With DFT-PBE, we obtain for a neutral O interstitial in B2 TiRu in Pm-3m (32-atom cell, Ru-rich) a formation energy of -1.2 eV.
With HSE06@PBE, we obtain for a 2D sheet of HfSSe in P3m1 (5 layers) (remark: doubtful) a valence band maximum below the vacuum level of 6.2 eV.